Simulation summary

The etch step (*O)3SiF + H2O(g) → (*O)2SiF(OH) + *OH (H2O breaking the Si-O back bond) on amorphous SiO2 with 4.1 F per nm² (at the Si that starts bonded to F at 1.56, O at 1.61, O at 1.62 and O at 1.64 Å, whose 1.62 Å bond breaks, 1.45 nm² cell) was studied in HSE06-D3(BJ)//r2SCAN+rVV10 (remark: not checked against measurements; one patch of a glass that a learned potential made; one site of one small amorphous model; the surface is metastable, as it has a lower form), where its initial-state adsorption energy E_ad (negative for binding) equals -0.25 eV and its reaction energy from separated reactants to product equals -1.03 eV.
the gas-phase ion-pair formation e⁻ + Ga(NH2)(NHtBu)2 → Ga(NHtBu)2⁺ + NH2⁻ + e⁻ was studied in ωB97M-V//ωB97X-D3(BJ) (remark: not checked against measurements), where its thermodynamic threshold energy at 0 K equals 8.90 eV.
Ge migration by the interstitial mechanism in wurtzite BeO [P63mc] (path: the lowest for long-range travel within one plane, charge 0) was studied in r²SCAN (remark: a rival form or path lies close; it may have changed its form; not checked against measurements), where its migration barrier E_m (ε_biaxial = +2%, (001) plane) equals 0.421 eV and its lowest migration barrier over all orientations with uniaxial stress along [100] giving +1% strain equals 0.737 eV.
The reaction GeH3* → GeH2* + H* (decomposition of an adsorbed fragment; the group's H moves to a surface Ge atom that is three or more bonds from its site) at the two atoms of one dimer (Ge-GeH3 and Ge-H) on otherwise clean Ge(001)-2x1 strained in plane by −1.5% (2.48 nm² surface cell) was studied in RPBE//r2SCAN+rVV10 (remark: r2SCAN+rVV10 missed its lab check on barriers; a lower path may exist), where its ΔE‡ equals 1.33 eV and its E_a,rev equals 0.61 eV.